{"formula": "(11-20) δ-tungsten mononitride surface", "case": "5.7 Å film", "xc": "LDA", "remark": "doubtful", "density of states within about 0.2 eV of the Fermi level [states/eV per atom]": 0.382}
{"formula": "CoCu", "sg": "C2/m", "xc": "PBE", "density of states within about 0.2 eV of the Fermi level [states/eV per atom]": 0.948, "spin polarisation near the Fermi level [%]": -63.48, "largest spin moment on one atom [μB]": 1.690}
{"formula": "(100) HfIrSi2 surface", "sg": "Pmn21, No. 31", "case": "8.1 Å film", "xc": "PBEsol", "density of states within about 0.2 eV of the Fermi level [states/eV per atom]": 0.438}
{"formula": "NbW3", "sg": "Cmmm", "case": "(010) surface, 6.7 Å film", "xc": "revPBE", "remark": "doubtful", "density of states within about 0.2 eV of the Fermi level [states/eV per atom]": 0.907}
{"formula": "PtNiAl2", "sg": "Pmmm", "xc": "PBE", "density of states within about 0.2 eV of the Fermi level [states/eV per atom]": 0.378, "mean Fermi velocity [10⁵ m/s]": 7.439}
{"formula": "Cu2As", "sg": "P4/nmm", "xc": "PBE", "density of states within about 0.2 eV of the Fermi level [states/eV per atom]": 0.358}
{"formula": "PtNiZn2", "case": "slab model of the (110) surface, about 9 Å thick ({101} on the underlying tetragonal axes), with Pd for the outermost Ni", "xc": "RPBE", "remark": "doubtful", "density of states within about 0.2 eV of the Fermi level [states/eV per atom]": 0.322}
{"formula": "(111) face-centered cubic palladium surface", "case": "11.2 Å film", "xc": "optB88-vdW", "density of states within about 0.2 eV of the Fermi level [states/eV per atom]": 2.174}
{"formula": "nickel monoaluminide", "case": "slab model of the (110) surface, about 14 Å thick, with Pt for the outermost Al", "xc": "LDA", "density of states within about 0.2 eV of the Fermi level [states/eV per atom]": 0.554}
{"formula": "(110) VWSi4 surface", "sg": "C2/m, No. 12", "case": "8.8 Å film", "xc": "LDA", "density of states within about 0.2 eV of the Fermi level [states/eV per atom]": 0.585}
{"formula": "(101) cupric oxide surface", "sg": "P42/mmc, No. 131", "case": "5.1 Å film", "xc": "revPBE+D3(BJ)", "density of states within about 0.2 eV of the Fermi level [states/eV per atom]": 0.646}
{"formula": "LaRu2P2", "sg": "I4/mmm, No. 139", "xc": "LDA", "density of states within about 0.2 eV of the Fermi level [states/eV per atom]": 0.539}
{"formula": "W3Mo2", "sg": "C2/m", "case": "(100) surface, 6.5 Å film", "xc": "PBEsol", "density of states within about 0.2 eV of the Fermi level [states/eV per atom]": 1.026}
{"formula": "(010) TiMo surface", "sg": "Cmmm, No. 65", "case": "4.7 Å film", "xc": "LDA", "density of states within about 0.2 eV of the Fermi level [states/eV per atom]": 1.137}
{"formula": "PtCuSn2", "sg": "Pnnm", "case": "(010) surface, 10.5 Å film", "xc": "PBEsol", "density of states within about 0.2 eV of the Fermi level [states/eV per atom]": 0.565}
{"formula": "CuAl5", "sg": "Cmmm, No. 65", "xc": "PBEsol", "density of states within about 0.2 eV of the Fermi level [states/eV per atom]": 0.369}
{"formula": "LaAu3", "case": "slab model of the (0001) surface, about 7 Å thick, with Li for the outermost La", "xc": "PBEsol", "density of states within about 0.2 eV of the Fermi level [states/eV per atom]": 0.370}
{"formula": "HfTiNbN3", "sg": "Imm2, No. 44", "xc": "PBEsol", "density of states within about 0.2 eV of the Fermi level [states/eV per atom]": 0.370}
{"formula": "1T-titanium diselenide", "case": "ultrathin sheet, 5 layers", "xc": "LDA", "density of states within about 0.2 eV of the Fermi level [states/eV per atom]": 0.326}
{"formula": "TaW3", "sg": "R-3m, No. 166", "xc": "LDA", "density of states within about 0.2 eV of the Fermi level [states/eV per atom]": 0.362, "mean Fermi velocity [10⁵ m/s]": 7.661}
{"formula": "(110) SrPdCdGa2 surface", "sg": "P4/nmm, No. 129", "case": "6.6 Å film", "xc": "revPBE", "remark": "doubtful", "density of states within about 0.2 eV of the Fermi level [states/eV per atom]": 0.507}
{"formula": "(11-20) CuFeOSe surface", "sg": "P3m1, No. 156", "case": "7.0 Å film", "xc": "r2SCAN", "remark": "not the ground state; doubtful", "density of states within about 0.2 eV of the Fermi level [states/eV per atom]": 0.242, "spin polarisation near the Fermi level [%]": 53.10}
{"formula": "nickel trialuminide", "sg": "R-3m, No. 166", "xc": "PBEsol", "density of states within about 0.2 eV of the Fermi level [states/eV per atom]": 0.323, "mean Fermi velocity [10⁵ m/s]": 6.667}
{"formula": "Nb2CN", "sg": "Imm2", "case": "(100) surface, 4.5 Å film", "xc": "r2SCAN", "density of states within about 0.2 eV of the Fermi level [states/eV per atom]": 0.684}